First-principles data

When the band of the antisymmetric N-H stretch of NH2 bonded to Si (2 modes per cell) at the reacting site after the step N-H* + HfCl4 → N-HfCl3* + HCl on NH₂/H-terminated Si(100)-(2×1) (one of each per dimer, all NH₂ on the same side of the dimer row) (cell area 1.2 nm²) is calculated with DFT-PBEsol (remark: the product may have lower forms), the average length of the bonds undergoing the stretching vibration is 1.022 Å.
We ran r²SCAN+rVV10 on the band of the O-H stretch of weakly hydrogen-bonded OH bonded to Si (2 modes per cell) at the reacting site before the step O-H* + SiMe2(NMe2)2 → O-SiMe(NMe2)2* + CH4 on α-cristobalite SiO₂(101) surface with 4.9 single silanol groups per nm² (cell area 1.6 nm²) and found that its average length of the bonds undergoing the stretching vibration is 0.968 Å, its Cartesian interatomic force constant along the bond is 47.1 eV/Å² and its hydrogen-to-oxygen distance in the hydrogen bond is 2.30 Å.